{"compound": "NiVO4", "space_group": "#63", "system": "element: Li", "method": "PBE+U", "theoretical band gap after filling with lithium [eV]": 3.18}
{"compound": "CuNiF6", "space_group": "R-3", "system": "element: Li", "method": "DFT-r2SCAN", "theoretical band gap after filling with lithium [eV]": 0.61}
{"compound": "NiMnF6", "space_group": "#148", "method": "r²SCAN+U", "theoretical band gap after filling with lithium [eV]": 1.69}
{"compound": "CoF4", "space_group": "#13", "system": "element: Li", "method": "r²SCAN+U", "theoretical band gap after filling with lithium [eV]": 1.87}
{"compound": "ScVF6", "space_group": "#225", "method": "r²SCAN+U", "theoretical band gap after filling with lithium [eV]": 2.64}
{"compound": "Co2AsO6", "space_group": "C2/m", "system": "element: Li", "method": "DFT-r2SCAN", "theoretical band gap after filling with lithium [eV]": 2.40}
{"compound": "Ca2MoO4", "space_group": "#12", "system": "element: Li", "method": "r²SCAN+U", "theoretical band gap after filling with lithium [eV]": 3.65}
{"compound": "V2F9", "space_group": "P1", "system": "element: Li", "method": "r²SCAN+U", "theoretical band gap after filling with lithium [eV]": 1.17}
{"compound": "FeF4", "space_group": "#14", "system": "element: Li", "method": "r²SCAN+U", "theoretical band gap after filling with lithium [eV]": 3.56}
{"compound": "CaNiMnO5", "space_group": "P-1", "system": "element: Li", "method": "r²SCAN+U", "theoretical band gap after filling with lithium [eV]": 1.03}
{"compound": "NiCo3ScO8", "space_group": "#12", "system": "element: Li", "method": "r²SCAN+U", "theoretical band gap after filling with lithium [eV]": 1.24}
{"compound": "MnO2", "space_group": "#141", "system": "element: Li", "method": "r²SCAN+U", "theoretical band gap after filling with lithium [eV]": 0.00}
{"compound": "AlCrO3(AsO4)", "space_group": "P1", "system": "element: Li", "method": "r²SCAN+U", "theoretical band gap after filling with lithium [eV]": 0.96}
{"compound": "MnF4", "space_group": "#33", "system": "element: Li", "method": "r²SCAN+U", "theoretical band gap after filling with lithium [eV]": 2.13}
{"compound": "O1-CoO2", "space_group": "P-3m1", "system": "element: Li", "method": "r²SCAN+U", "theoretical band gap after filling with lithium [eV]": 2.86}
{"compound": "murdochite-type Ni6MnO8", "space_group": "Fm-3m", "method": "r²SCAN+U", "theoretical band gap after filling with lithium [eV]": 0.98}
{"compound": "Sr2Mn(PO4)(P2O7)", "space_group": "#14", "method": "r²SCAN+U", "theoretical band gap after filling with lithium [eV]": 4.39}